Calculated properties

We ran r²SCAN ΔSCF on r²SCAN+rVV10 geometries on a surface Ti atom (bonded to 5 N, and to Ru of the adsorbate; 0.1 Å above the adsorbate-free surface's top heavy atom) beside the adsorbed product of the step Ru(dmbd)(CO)3 → Ru(dmbd)(CO)2* + CO* (dmbd = 2,3-dimethylbutadiene) on bare TiN(100) surface (coverage 0.86 × 10¹⁴ cm⁻²) (remark: its lab check passed, but had no case like this; the product may have lower forms) and found that its XPS chemical shift of Ti 2p3/2 from the substrate component is 0.43 eV, its Ti 2p3/2 initial-state shift vs. the substrate line is 0.43 eV and its final-state contribution to the Ti 2p3/2 core-level shift relative to the substrate peak is 0.00 eV.

We ran PBEsol ΔSCF on r²SCAN+rVV10 geometries on a surface Ti atom (bonded to 7 Si, and to F of the adsorbate; 0.2 Å above the adsorbate-free surface's top heavy atom; one of 2 alike) beside reacted XeF2 (split into Xe (on Ti) and 2 × F (on Ti)) on clean C54 TiSi2(001) surface (coverage 0.64 × 10¹⁴ cm⁻²) (remark: its lab check passed, but had no case like this; the thin slab distorts; the surface is metastable, as it has a lower form; other products may be lower) and found that its XPS chemical shift of Ti 2p3/2 from the substrate component is 1.06 eV.

We ran PBEsol ΔSCF on r²SCAN+rVV10 geometries on a surface Ti atom (bonded to 6 O; 1.5 Å below the adsorbate-free surface's top heavy atom) beside the adsorbed product of the step O-TiCl3* + H2O → O-TiCl2(OH)* + HCl (earlier: TiCl4 binds at O-H and loses Cl as HCl) on hydroxylated (001) surface of anatase TiO2 with 4.7 terminal OH groups per nm² (coverage 0.78 × 10¹⁴ cm⁻²) (remark: its lab check passed, but had no case like this; the real surface's full reconstruction is left out; the product may have lower forms; less sure for a transition metal in a compound) and found that its XPS chemical shift of Ti 2p3/2 from the substrate component is 0.10 eV.